Computed values

Task: estimate the r2SCAN on r2SCAN+rVV10 geometries result for a surface Rh atom (bonded to 9 Rh, and to O of the adsorbate; level with the adsorbate-free surface's top heavy atom; one of 2 alike) beside intact adsorbed CF3COOH on bare Rh(111) (coverage 1.01 per nm²).
Answer: Rh Bader charge (ground state) 0.12 e, net Bader charge of the core-ionized rhodium atom, core-hole charge included -0.01 e and full span of initial-state Rh 3d5/2 XPS shifts within the set of like atoms (highest − lowest) 0.10 eV

Q: What does r2SCAN give for Rh replacing W at the peak of the γ-surface path for a 1/2[11-1] displacement on (112) in W (tungsten) in Im-3m, no. 229?
A: The rhodium Bader net charge at the nearest site to the fault plane is -0.88 e, the dNN(Rh), site closest to fault plane is 2.648 Å, the Bader charge of Rh far from the fault is -0.85 e, the dNN(Rh) far from the fault is 2.765 Å and the relaxation volume at a bulk-like site far from the fault plane is -1.6 Å³.

Task: estimate the r2SCAN+rVV10 result for single Rh atom on freestanding pristine monolayer 1T-PtSe2 (at its adsorption site).
Answer: Bader charge of Rh 0.18 e, Hirshfeld magnetic moment of Rh 0.78 μ_B, net spin moment 1 μ_B, distance of closest approach between Rh and Se atoms 2.42 Å and distance of closest approach between Rh and Pt atoms 2.75 Å

Task: estimate the r2SCAN result for Rh on W's site in amorphous W50Si20N30 (mean over sites) (remark: a learned potential made the glass).
Answer: Bader charge of Rh -0.26 e, atomic volume of Rh from Bader analysis 16.2 Å³, on-site magnetic moment of Rh 0.0 μ_B and d_min(Rh–X), X = any neighbouring atom 2.04 Å

Q: What does r2SCAN give for Rh interstitial in a-Ta75Si25 (initially placed in the largest voids and relaxed, averaged over sites) (remark: a learned potential made the glass)?
A: The q_Bader(Rh) at the lowest-barrier saddle point is -1.46 e, the Bader volume of Rh at the transition state of the easiest hop is 19.2 Å³, the magnetic moment of Rh at the easiest hop's saddle is 0.0 μ_B and the nearest-neighbour distance of Rh at the saddle point of the lowest-barrier hop is 2.36 Å.

Q: What does r2SCAN+rVV10 give for one Rh atom on free-standing graphene with a six-atom hole (one ring) whose 6 rim atoms are replaced by O (where it lands)?
A: The Bader charge of Rh is 0.21 e, the Hirshfeld magnetic moment of Rh is 0.81 μ_B, the net spin moment is 1 μ_B and the distance of closest approach between Rh and C atoms is 2.02 Å.

Task: estimate the r2SCAN result for Rh interstitial in a-TiN (initially placed in the largest voids and relaxed, averaged over sites) (remark: a learned potential made the glass).
Answer: q_Bader(Rh) at the lowest-barrier saddle point -0.46 e, Bader volume of Rh at the transition state of the easiest hop 18.9 Å³, magnetic moment of Rh at the easiest hop's saddle 0.0 μ_B and nearest-neighbour distance of Rh at the saddle point of the lowest-barrier hop 2.01 Å

Task: estimate the r2SCAN result for an extra Rh atom in hydrogenated amorphous silicon nitride (SiN:H) with 20% H (charge -1, mean over cells' lowest sites) (remark: the glass is a bond-switching model).
Answer: Bader charge of Rh -0.71 e and net spin moment 0 μ_B

Task: estimate the rev-vdW-DF2 result for Rh single atom + V_S(top) in free-standing 1H-NbS2 monolayer (adsorbed state for incidence from below).
Answer: Bader charge of Rh 0.01 e, Hirshfeld magnetic moment of Rh 0.00 μ_B, net spin moment 0 μ_B, distance of closest approach between Rh and S atoms 2.19 Å and distance of closest approach between Rh and Nb atoms 2.71 Å

Q: What does r2SCAN+rVV10 give for single Rh atom on freestanding monolayer 1H-MoTe2 with an O_Te substitutional defect in the upper face (binding site reached from above the sheet)?
A: The Bader charge of Rh is -0.10 e, the Hirshfeld magnetic moment of Rh is 0.34 μ_B, the net spin moment is 1 μ_B, the distance of closest approach between Rh and O atoms is 2.20 Å, the distance of closest approach between Rh and Mo atoms is 2.43 Å and the distance of closest approach between Rh and Te atoms is 2.45 Å.

Q: What does r2SCAN+rVV10 give for one Rh atom on a free-standing trigonal-prismatic (1H) MoS2 monolayer lacking one S atom in the upper face and the S atom directly beneath it (at its adsorption site)?
A: The Bader charge of Rh is -0.09 e, the Hirshfeld magnetic moment of Rh is 0.81 μ_B, the net spin moment is 1 μ_B and the distance of closest approach between Rh and Mo atoms is 2.57 Å.

Q: What does r2SCAN give for Rh interstitial in a-TaN (initially placed in the largest voids and relaxed, averaged over sites) (remark: a learned potential made the glass)?
A: The net Bader charge on Rh in the relaxed resting position is -0.44 e, the Bader volume of Rh at rest is 17.7 Å³, the μ(Rh) at the equilibrium site is 0.0 μ_B and the d_min(Rh–X) at rest, X = any neighbouring atom is 2.10 Å.